Compound & Symmetry & System & Functional & Remark & Result & observed \\
\hline
Ge dangling bond (backed by two Si and one Ge) with added OH near the interface of SiO2 on relaxed Si0.5Ge0.5(001) & - & d_int = 0.5 Å (in Si0.5Ge0.5, from interface #2) & r2SCAN meta-GGA & one site in one model; one charge is only metastable; a lower structure may be missing; the passivant doesn't stay bonded at the defect; the defect moves or rebonds away from this site; its rebonding leaves an atom further out short of a bond; its depth differs with its charge; the same calculation in HSE06 missed its lab check & defect transition level (0/-1) above E_V of Si0.5Ge0.5 1.18 eV & - \\
cobalt & P63/mmc & (20-21) facet, miscut from (10-11), no reconstruction, short first interlayer spacing on the terrace, second-lowest-energy step-edge termination (PBEsol), minimum coordination number 6 at Co & RPBE on rescaled PBEsol geometries & not checked against measurements & E_vac − E_F 4.24 eV & Co (phase not stated): work function 5 eV (typical literature value) \\
low-density amorphous InGaZnO4 (5.53 g/cm³) & - & O atom (neighbours Zn at 1.89 Å (which has 4 O), In at 2.08 Å (6 O), In at 2.10 Å (5 O); 2.71 Å from the defect) at an O vacancy with one H 2.1 Å away (charge 0; as H on metal; the missing O was bonded to 2 In and 1 Zn; the metals nearest to the vacant site are In at 2.1 Å, In at 2.1 Å, Zn at 2.4 Å, Zn at 3.6 Å and Zn at 3.6 Å) & HSE06 on r2SCAN geometries & not checked against measurements; a learned potential made the glass; the structure isn't a minimum in HSE06; it may ionize in a larger cell; this form is never the stable one in HSE06 & contact hyperfine parameter for O-17 -39.4 MHz; principal value of A(¹⁷O) with the smallest magnitude -32.0 MHz; ¹⁷O hyperfine principal value (intermediate in magnitude) -32.3 MHz; ¹⁷O hyperfine coupling A_zz (largest-magnitude principal value) -53.8 MHz & - \\
reaction Al(Me-amd)Cl* → Al(Me-amd)* + Cl* on Al-terminated NiAl(100) & - & Me-amd: N,N'-dimethylacetamidinate & rev-vdW-DF2 & this method puts whole depositions too far uphill & reaction energy for separately adsorbed reactants and products 0.02 eV & - \\
tetragonal (P4mm) BaTiO3(001) sandwiched between short-circuited Pt(001) electrodes & - & thickness 17 cation planes, BaO ends, fcc Pt electrodes strained to the ferroelectric, ideal sharp monodomain model, complete Ca replacement of the top interface's outermost cations, P pointing away from the top interface & r2SCAN+rVV10 & not checked against measurements & out-of-plane internal field E_int in the film (positive if parallel to the polarization) 0.7 MV/cm & - \\
amorphous In-Zn oxide (In:Zn = 1:5) & - & O atom (bonded to 1 In and 3 Zn; 3.09 Å from the defect) at interstitial H (charge -1; as a hydroxyl; nearest metals Zn at 2.5 Å, Zn at 2.5 Å, Zn at 2.5 Å, Zn at 2.6 Å and Zn at 3.1 Å) & r2SCAN meta-GGA & not checked against measurements; a learned potential made the glass; it may ionize in a larger cell; metals trap two of the electrons, and in HSE06 such forms are almost never as stable as charge +1; without the cell's charged background, about 0.2 eV higher per unit of positive charge; with the core hole its sign may differ & O 1s binding energy shift without final-state effects, relative to the O average in the defect-free film 0.03 eV; initial-state O 1s core-level binding energy shift relative to the same atom in the defect-free structure -0.10 eV & - \\
amorphous Si3N4 with surface NH2 (4.3 nm⁻²) and NH (4.3 nm⁻²) & - & band of the antisymmetric N-H stretch of hydrogen-bonded NH2 bonded to Si (one mode per cell) at the reacting site before the step N-H* + HfCl4 → N-HfCl3* + HCl, cell area 1.2 nm² & rev-vdW-DF2 & not checked against measurements; one small patch, and a learned potential made the glass & infrared band strength per cell for out-of-plane polarisation 0.9 km/mol & - \\
C2H5 on EtCp-precovered Ir(111) (1.9 EtCp/nm²) & - & surface cell area 1.61 nm² & RPBE//rev-vdW-DF2 & the same calculation in rev-vdW-DF2 missed its lab check on clean surfaces & formation energy relative to CH4(g) and H2(g) 1.53 eV & - \\
aminated monoclinic HfO2(001), with 3.8 bridging NH2 and 3.8 bridging OH per nm² & - & N atom (in C8H25HfN4; bonded to 2 C and Hf; one of 3 alike) of reacted Hf(NMe2)4 (turned into C8H25HfN4 (with H from the slab, on N and O)), coverage 0.95 per nm² & r2SCAN on r2SCAN+rVV10 geometries & the surface is metastable, as it has a lower form; other products may be lower & Bader charge on N in the ground state -1.30 e; atoms-in-molecules (AIM) charge on N with the core vacancy present and its charge counted -1.21 e; number of electrons gained by the adsorbate on core-hole formation from Bader analysis, which overestimates the charge transfer 0.15; full span of initial-state N 1s XPS shifts within the set of like atoms (highest − lowest) 0.24 eV & - \\
gallium antimonide & F-43m & copper on the gallium sublattice at the Sb-core 90° Shockley partial dislocation, Burgers vector 1/6⟨112⟩, line along ⟨110⟩, glide plane (111), core structure: glide set, with the double-period reconstruction, one defect per 17.3 Å of line & HSE06 on r2SCAN geometries & the same calculation in r2SCAN missed its lab check in Si; includes the potential of a charged line, which depends on the cell; an electronic state is unsure & binding energy to the dislocation (positive = attractive) at a Fermi level 0.1 eV above the VBM 0.83 eV; binding energy to the dislocation (positive = attractive) at a Fermi level 0.58 eV above the VBM 0.91 eV & - \\
silicon & - & substitutional indium dopant neighboring a substitutional carbon dopant, charge 0, spin 1/2, about Cs symmetry, nucleus: Si with 4 Si at 2.36 Å, 3.78 Å from the atom with the most spin, mean of 2 alike, the lower in isotropic coupling's size of 2 such & HSE06 hybrid DFT & the cell is far too small for this state; the isotropic part lacks core polarization & A_iso(²⁹Si) -2.10 MHz; ²⁹Si anisotropic HFCC A_aniso (A∥ = A_iso + 2A_aniso) -2.31 MHz & - \\
quartz-type germanium dioxide & - & germanium vacancy neighboring fluorine at the oxygen position, charge 0, spin 1/2, about C1 symmetry, nucleus: O with 1 Ge at 1.77 Å, with the most spin & HSE06 hybrid DFT & - & net p-electron spin within the atom's projector augmented-wave sphere 0.747 electrons & - \\
hexagonal lanthanum oxide & P-3m1 & manganese at the lanthanum position, charge +2, spin 1, about C3v symmetry, nucleus: Mn with 4 O at 1.68 to 1.73 Å, part of the defect and with the most spin & DD-PBE0 on HSE06 geometries & - & Voronoi spin population of the atom 1.813 electrons & - \\
beta-gallium oxide & C2/m & hydrogen interstitial neighboring lithium at the gallium position, charge 0, spin 1/2, on the Ga site with 4 O at a mean 1.84 Å, about C1 symmetry, nucleus: Li with 4 O at 1.79 to 2.01 Å, part of the defect, 1.9 Å from the atom with the most spin & DD-PBE0 on HSE06 geometries & - & a_iso(⁷Li) -3.42 MHz; ⁷Li dipolar hyperfine coupling T (A∥ = a_iso + 2T) 3.03 MHz; Voronoi spin population of the atom -0.003 electrons & - \\
gallium nitride & - & iron at the gallium position neighboring beryllium at the gallium position, charge 0, spin 3, about C1 symmetry, nucleus: N with 3 Ga at 1.94 Å, 3.83 Å from the atom with the most spin & r2SCAN on HSE06 geometries & a state with opposed spins is lower; not HSE06's ground state; in a test radical the isotropic part was over 25% off the all-electron value & isotropic hyperfine parameter A_iso of ¹⁴N 8.69 MHz; ¹⁴N dipolar HFCC A_dip (A∥ = A_iso + 2A_dip) 5.81 MHz & - \\
amorphous Al2O3 with 5.4 oxygen atoms per nm² of its clean surface exchanged for chlorine at 2 Cl per O & - & reaction O(surface) + 2 HCl(g) → 2 Cl(surface) + H2O(g), 1.11 nm² surface cell & RPBE//r2SCAN+rVV10 & not checked against measurements; a rebuilt layer, which a real surface needn't reach; one patch of a glass that a learned potential made & mean ΔE_rxn from 2.7 nm⁻² up to this coverage 0.04 eV & - \\